First-principles data

HSE06 on r2SCAN geometries gives an O atom (bonded to 1 In, 2 Ga and 1 Zn at 1.92 to 2.15 Å) in amorphous InGaZnO4 (defect-free, quenched sample 5) (remark: such values missed their lab check; a learned potential made the glass) a ¹⁷O quadrupolar coupling constant C_Q of 1.57 MHz. rev-vdW-DF2//r2SCAN+rVV10 predicts that the reaction O-H* + SnCl4 → O-SnCl3* + HCl on a-SiO2 (4.1 OH/nm²) (1.45 nm² cell) (remark: not checked against measurements; one patch of a glass that a learned potential made; the slab has a lower form) has an energy change of reaction from isolated reactants to adsorbed products of 0.04 eV, a reaction energy to the fully separated products, referenced to the separated reactants of 0.33 eV and a desorption energy E_des of the gas-phase product of 0.28 eV.